Calculated properties

Mg5MnS6 (C2/m), neutral Mg vacancy (site 2 of 3), 36-atom cell by hybrid DFT (HSE06) => mean outward shift of the defect site's first shell of neighbours 0.132 Å, largest shift of a host atom 0.244 Å
CoPtZn2 intermetallic (P4/mmm, no. 123), neutral V_Co, 32-atom cell by DFT (r2SCAN) => mean outward shift of the defect site's first shell of neighbours -0.023 Å, largest shift of a host atom 0.025 Å